First-principles data

InGaZnO4 (amorphous), reaction Ga-O + H2O → Ga-OH + H-O of one molecule with one Ga-O bond, at one 1.91 Å bond picked for a low transition state, with the attacked Ga bonded to 5 O, and the leaving O to 2 Ga and 1 In at angles of 104° and 105° to the bond, at the transition state / r2SCAN+rVV10 (remark: a learned potential made the glass; other bonds change too; a higher saddle may lie on the way) / Bader charge on the attacked Ga atom: 1.97 e / Bader charge on the leaving O atom: -1.29 e / QTAIM charge of the molecule's O atom: -1.28 e / atoms-in-molecules (AIM) net charge of the transferred hydrogen: 0.62 e